{"formula": "transition state of the gas-phase ligand exchange Mo(N(CH3)2)4 + Al(CH3)3 → Mo(N(CH3)2)3(CH3) + Al(N(CH3)2)(CH3)2", "case": "singlet PES", "xc": "ωB97X-D3(BJ)", "length of the forming Al–N bond [Å]": 1.80, "Mayer bond order of the forming Al-N bond": 1.05}
{"formula": "the gas-phase protolysis AlH(CH3)2 + HN(CH3)2 → AlH(N(CH3)2)(CH3) + CH4", "xc": "ωB97X-D3(BJ)", "length of the newly formed Al–N bond in the first product [Å]": 1.78, "Al-N Mayer BO (bond formed, product 1)": 1.17, "Hirshfeld charge q(Al) in the first product [e]": 0.53, "distance between the newly bonded H and C atoms in the second product [Å]": 1.10, "Mayer bond order of the second product's new hydrogen–carbon bond": 1.00}
{"formula": "the gas-phase protolysis Al(CH3)2Cl + (CH3)3CNH2 → Al((CH3)3CNH)(CH3)2 + HCl", "xc": "ωB97X-D3(BJ)", "length of the newly formed Al–N bond in the first product [Å]": 1.78, "Al-N Mayer BO (bond formed, product 1)": 1.21, "Hirshfeld charge q(Al) in the first product [e]": 0.56, "distance between the newly bonded H and Cl atoms in the second product [Å]": 1.28, "Mayer bond order of the second product's new hydrogen–chlorine bond": 0.99}
{"formula": "transition state of the gas-phase ligand exchange Ni(Me-amd)2 + AlH3 → NiH(Me-amd) + AlH2(Me-amd)", "case": "singlet path, step 1 of 2; Me-amd: N,N'-dimethylacetamidinate", "xc": "ωB97X-D3(BJ)", "remark": "spin-contaminated", "distance between the Al and N atoms that become bonded in the reaction [Å]": 1.96, "Mayer bond order of the Al–N bond formed in the reaction": 0.61}
{"formula": "reactant complex of the gas-phase ligand exchange Ir(Me-amd)(CO)2 + AlH3 → IrH(CO)2 + AlH2(Me-amd)", "case": "singlet; Me-amd: N,N'-dimethylacetamidinate", "xc": "ωB97X-D3(BJ)", "distance between the Al and N atoms that become bonded in the reaction [Å]": 2.03, "Mayer bond order of the Al–N bond formed in the reaction": 0.49}
{"formula": "transition state for anionic OH⁻ cleavage of the Al-N bond in the AlN model cluster AlCl2(H2O)-NHAl(OH)2(H2O), in aqueous solution", "case": "3 further explicit waters, etchant at 1 mol/L, hydrolysis; at this point: Al-N breaks", "xc": "B3LYP-D4/C-PCM", "interatomic distance r(Al-N) for the bond to the departing group [Å]": 3.077, "magnitude of the unstable-mode frequency [1/cm]": 90}
{"formula": "gas-phase ligand exchange Al(CH3)2Cl + Al(N(CH3)2)3 → Al(N(CH3)2)(CH3)2 + Al(N(CH3)2)2Cl", "xc": "ωB97X-D3(BJ)", "length of the newly formed Al–N bond in the first product [Å]": 1.78, "Al-N Mayer BO (bond formed, product 1)": 1.14, "Hirshfeld charge q(Al) in the first product [e]": 0.57, "distance between the newly bonded Al and Cl atoms in the second product [Å]": 2.10, "Mayer bond order of the second product's new aluminum–chlorine bond": 1.13, "Hirshfeld charge at the Al center of the second product [e]": 0.57}
{"formula": "reactant complex of the gas-phase ligand exchange Sn(N(CH3)2)4 + Al(CH3)3 → Sn(N(CH3)2)3(CH3) + Al(N(CH3)2)(CH3)2", "case": "calculated as a singlet", "xc": "ωB97X-D3(BJ)", "distance between the Al and N atoms that become bonded in the reaction [Å]": 2.02, "Mayer bond order of the Al–N bond formed in the reaction": 0.45}